Computed values

Within r2SCAN+U+rVV10, CuNiF2 in R-3m is found to have an electrons per atom (filled shells, Cu 3d) of 9.9, a band centre from the Fermi level (filled shells, Cu 3d) of -1.41 eV, an electrons per atom (filled shells, Ni 3d) of 8.2, a band centre from the Fermi level (filled shells, Ni 3d) of -6.16 eV, an electrons per atom (filled shells, F 2p) of 5.7 and a band centre from the Fermi level (filled shells, F 2p) of -8.05 eV.